First-principles data

Within DFT-LDA, SnCoRhTi in F4̄3m (remark: not the ground state; doubtful: it includes the strain energy of another functional's geometry) is found to have an E_form of -0.51 eV atom⁻¹. In₂CdGeAs₄(1 0 0) surface in I4̄2m (12.0 Å film) was studied in r2SCAN meta-GGA, where its mean nearest-neighbour (NN) spacing equals 2.525 angstrom, its z_max − z_min of the slab's atomic positions equals 12.92 angstrom and its shortest nearest-neighbor distance equals 2.397 angstrom. Within HSE06 hybrid DFT, Zn₁₀PdNi in Imm2 is found to have a density of states within about 0.4 eV of the Fermi energy of 0.240 states/eV per atom and an enthalpy of mixing ΔH_mix from the P6̄2m end members PdZn₅ and NiZn₅ of 1.455 meV per atom. Within HSE06 hybrid DFT, CaRbCsCl₄ in I4mm is found to have a calculated lowest direct bandgap of 6.325 eV. The (001) surface of TlI3 in Pnma (9.6 Å film) was studied in WC, where its E_vac − E_CBM equals 4.17 eV. Within DFT (PBEsol), Sr4CaCdPNBi2 in P4mm is found to have an E_form of -0.81 eV atom⁻¹. The (11-20) surface of AuIn2SnBi in P3m1 (6.8 Å film) was studied in TM, where its electron work function equals 3.94 eV. Within HSE06 hybrid DFT, InCuMgTe₃(0 1 0) surface in Cm (4.4 Å film) is found to have a mean nearest-neighbour (NN) spacing of 2.619 angstrom, a z_max − z_min of the slab's atomic positions of 3.114 angstrom and a shortest nearest-neighbor distance of 2.541 angstrom. Within r2SCAN meta-GGA, BiGaZn(1 1 0) surface in F4̄3m (9.3 Å film) is found to have an E_vac − E_CBM of 3.87 eV. A molybdenum-for-vanadium substitution (Mo(V)) in CsCl-type RuV (1 in 16) was studied in DFT (PBEsol), where its density of states within about 0.4 eV of the Fermi energy equals 1.329 states/eV per atom. Within r2SCAN meta-GGA, WP₄ in C2/c is found to have an a-axis lattice constant of 5.327 angstrom, a lattice parameter b of 11.14 angstrom and a c-axis lattice parameter of 5.876 angstrom. Within r2SCAN meta-GGA, La₃GeN in P4/mbm is found to have an E_form of -1.05 eV atom⁻¹. Ag4Cu in C2/m was studied in HSE06 hybrid DFT, where its density of states within about 0.4 eV of the Fermi energy equals 0.233 states/eV per atom. Within DFT (PBEsol), NiPdPt₂Co₂ in P4mm is found to have an E_form of -0.04 eV atom⁻¹. Within r2SCAN meta-GGA, palladium(0001) surface in R3̄m (13.6 Å film) is found to have a mean nearest-neighbour (NN) spacing of 2.749 angstrom, a z_max − z_min of the slab's atomic positions of 11.42 angstrom and a shortest nearest-neighbor distance of 2.749 angstrom. AlGa₂N₂P in P6₃mc was studied in r2SCAN meta-GGA, where its a-axis lattice constant equals 3.365 angstrom and its c-axis lattice parameter equals 16.72 angstrom.